Computed values

Task: estimate the r²SCAN result for a Ga atom (bonded to 4 O; 3.78 Å from the defect) (the lower in shift of 2 such) at an O vacancy (charge 0; the missing O was bonded to 3 Ga; nearest metals Ga at 1.4 Å, Ga at 1.6 Å, Ga at 2.3 Å, Zn at 3.2 Å and Ga at 3.3 Å) in non-crystalline Ga-Zn oxide of metal composition Ga:Zn = 2:1 (remark: not checked against measurements; a learned potential made the glass; with the core hole its sign may differ).
Answer: Ga 1s binding energy shift in the initial-state approximation, relative to the Ga mean in the pristine film 0.08 eV and initial-state gallium 1s core-electron binding energy minus that of the same atom without the defect 0.06 eV

Q: What does r2SCAN+rVV10 give for a free-standing (0001) film of 6 cation layers cut from wurtzite (P63mc) AlN (2×2 cell, with 4 × (OH⁻ added on the positive face and H⁺ added on the negative face) per 33 Å² cell) (remark: not checked against measurements)?
A: The interlayer spacing between cation layers 1 and 2 (numbered from the positively polarized surface) is 2.910 Å, the interlayer spacing between cation layers 2 and 3 (numbered from the positively polarized surface) is 2.508 Å, the interlayer spacing between cation layers 3 and 4 (numbered from the positively polarized surface) is 2.519 Å, the interlayer spacing between cation layers 4 and 5 (numbered from the positively polarized surface) is 2.517 Å and the interlayer spacing between cation layers 5 and 6 (numbered from the positively polarized surface) is 2.525 Å.

Q: What does B2GP-PLYP-D3(BJ)//ωB97X-D3(BJ) give for the gas-phase dissociative electron attachment e⁻ + SnMe(NH2)2 → Sn(NH2)2 + CH3⁻ (remark: not checked against measurements)?
A: The reaction threshold energy from thermochemistry at 0 K is 0.80 eV.

Q: What does r²SCAN give for an extra H atom in amorphous Mo2C (in one cell, at the highest saddle of the easiest endless path, with nearby atoms Mo 1.74, Mo 1.77, Mo 1.77 Å away) (remark: a learned potential made the glass)?
A: The imaginary vibrational frequency of H in the fixed host (lowest of three modes) is 715 cm⁻¹, the ν_2 of H (fixed host, ν_1 ≤ ν_2 ≤ ν_3) is 1752 1/cm and the hydrogen vibrational wavenumber in the fixed host (highest of three modes) is 2014 1/cm.

Task: estimate the scalar-relativistic PBE0 result for an isolated pair of neutral Cl and Mn atoms (lowest electronic state found, head-on collision, by centre-of-mass energy) (remark: not checked against measurements).
Answer: r_min(E = 1 eV) 1.627 Å, r_min(E = 3 eV) 1.551 Å, r_min(E = 10 eV) 1.391 Å, r_min(E = 30 eV) 1.175 Å, r_min(E = 100 eV) 0.903 Å and r_min(E = 300 eV) 0.695 Å

Q: What does transition-state theory on optB88-vdW//r2SCAN+rVV10 give for the reaction CH3S* + H2 → MeSH + H* at a full inhibitor layer of methanethiol (bound by MeSH → CH3S* + ½ H2; 6.1 per nm²) on bare (111) face of copper (cell footprint 1.48 nm², gas pressure set to 10 Pa) (remark: r2SCAN+rVV10 missed its lab check on layers' densities and losses; a higher saddle may lie on the way)?
A: The k_B T² d ln k/dT for the reaction from the adsorbed state at 250 °C is 0.98 eV, the log10[k(250 °C)/s⁻¹] for the adsorbed precursor state reacting is 1.0, the log10 of the rate constant of the reverse reaction in s⁻¹ at 250 °C is 8.9 and the log10 of the probability of reaction per gas-surface collision at 250 °C is -11.9.

Q: What does DD-RSH-CAM give for the point defect C_Se in wurtzite cadmium selenide?
A: The nearest-neighbour C–Se distance, charge state +3 is 1.73 Å, the C off-site displacement, q = +3 is 0.43 Å, the nearest-neighbour C–Se distance, charge state +2 is 1.83 Å, the C off-site displacement, q = +2 is 2.49 Å, the nearest-neighbour C–Cd distance, charge state 0 is 2.30 Å and the C off-site displacement, q = 0 is 0.04 Å.

Q: What does PBEsol ΔSCF on r2SCAN+rVV10 geometries give for an F atom (in C4F6; bonded to C; F-C 1.29 Å; one of 2 alike) of reacted octafluorocyclobutane (split into C4F6 (on Ta) and 2 × F (on Ta)) on clean, distorted cubic TaN(100) surface (adsorbed at an areal density of 0.65/nm²) (remark: its lab check passed, but had no case like this; the thin slab distorts; the surface is metastable, as it has a lower form; the slab is probably too thin, so it may be 0.4 eV off; other products may be lower)?
A: The BE(F 1s) relative to the Fermi edge with single-line experimental calibration is 689.02 eV.

Q: What does r2SCAN+rVV10//rev-vdW-DF2 give for the surface reaction CO(ad) → C(ad) + O(ad) on Mo(110) with coadsorbed carbon at 8.9 atoms/nm² (cell cross-section 1.12 nm^2) (remark: not checked against measurements; the surface itself rearranges; the layer rearranges into a higher form than its reference, and a lower one may exist; the layer has a lower arrangement that the search missed; may include a further rebuilding of the surface)?
A: The ΔE_rxn (species adsorbed separately) is -1.78 eV.

Task: estimate the transition-state theory on PBE0-D3(BJ) with Lindemann falloff result for the gas-phase reaction CH2CHCHCCH2 → CH2CCHCCH + H2 (remark: the same calculation in ωB97M-V missed its lab check on main-group rates).
Answer: log10 of the rate constant in s⁻¹ at 300 °C in 100 Pa of N₂ -18.6

Task: estimate the rev-vdW-DF2 on r2SCAN+rVV10 geometries result for one Kr atom in amorphous HfO₂ network (remark: not checked against measurements; a learned potential made the glass).
Answer: insertion energy at the most favorable site (from the gas phase, negative when bound, median across 5 cells) 2.28 eV

Q: What does ωB97X-D3(BJ) give for gaseous RuCl2(NH2) (name: amidodichlororuthenium)?
A: The net atomic charge of ruthenium in the Hirshfeld scheme is 0.47 e, the Hirshfeld (stockholder) charge of each Cl atom is -0.25 e, the Hirshfeld charge of the amido ligand is 0.02 e, the Hirshfeld spin population on the Ru atom is 0.98, the Hirshfeld spin density on each chlorine atom is 0.01 and the Hirshfeld spin on NH2 is -0.01.

Q: What does r2SCAN+rVV10 give for the etch step (*Ge)2GeCl2 → the surface without it + GeCl2(g) (GeCl2 leaving; once the site has reacted with 1 Cl2) on Si0.5Ge0.5(100)-(2×1), with one Cl on each dimer atom (at a site where one Ge atom starts bonded to Cl at 2.14, Cl at 2.25, Ge at 2.43, Ge at 2.53 Å, 1.22 nm² cell) (remark: includes the strain of a crowded layer; one random arrangement of the alloy)?
A: The ZPE correction to the activation energy (from the start of the reaction path) is -0.04 eV and the ZPE correction to the reaction energy with products fully separated is -0.07 eV.

Q: What does PBEsol ΔSCF on r2SCAN+rVV10 geometries give for a surface Rh atom (bonded to 9 Rh, and to Cl of the adsorbate; level with the adsorbate-free surface's top heavy atom; one of 6 alike) beside reacted InCl3 (split into ClIn (on Rh) and 2 × Cl (on Rh)) on adsorbate-free Rh (111) facet (adsorbed at an areal density of 1.01/nm²) (remark: its lab check passed, but had no case like this; other products may be lower)?
A: The BE(Rh 3d5/2) relative to the Fermi edge with single-line experimental calibration is 306.90 eV and the ΔE_B(Rh 3d5/2) relative to the substrate line is -0.31 eV.

Q: What does harmonic transition-state theory on r2SCAN+rVV10//rev-vdW-DF2 give for the reaction Ni(dmap)* + H* → Ni* + Hdmap* on Ni/Si-terminated NiSi(111) (Hdmap: 1-dimethylamino-2-propanol, dmap: 1-dimethylamino-2-propoxide) (remark: the same calculation in rev-vdW-DF2 missed its lab check on barriers; the saddle is only one stage's, and another may be higher; a much lower path may exist; DFT didn't follow the whole path)?
A: The log10 of the forward rate constant in s⁻¹ at 200 °C, per site at unit coverages is -14.6, the log10 of the forward rate constant in s⁻¹ at 300 °C, per site at unit coverages is -9.7, the log10 of the forward rate constant in s⁻¹ at 400 °C, per site at unit coverages is -6.2 and the log10 of the site-normalized backward rate constant in s⁻¹ at unit coverages, 300 °C is 7.7.

Task: estimate the scalar-relativistic PBE0 result for the isolated neutral He–Ru diatomic system (vs. E_cm, classical scattering on the repulsive part of V(r), lowest state found) (remark: not checked against measurements).
Answer: momentum-transfer cross section at 100 eV 1.52 Å², momentum-transfer cross section at 300 eV 0.795 Å², momentum-transfer cross section at 1000 eV 0.331 Å² and momentum-transfer cross section at 3000 eV 0.117 Å²